Calculated properties

Calculations on a Hf atom (bonded to 6 O at 1.94 to 2.54 Å and 1 H at 2.10 Å; bonded to the added H; 1.3 Å into the orthorhombic Hf0.5Zr0.5O2 from the interface) at an O vacancy with added H (charge -1; 0.3 Å into the amorphous SiO2 from the interface) in a stack of orthorhombic Hf0.5Zr0.5O2(100) on amorphous SiO2 with HSE06 ΔSCF (remark: atoms' shifts narrowly missed their lab check; one small model of the interface; the alloy is an ordered stand-in; atoms move off their sites; the frozen core made Hf's shifts 21% too large in test molecules) yield a Hf 4f core-level binding energy shift, referenced to the mean line inside orthorhombic Hf0.5Zr0.5O2 without the defect of -0.75 eV.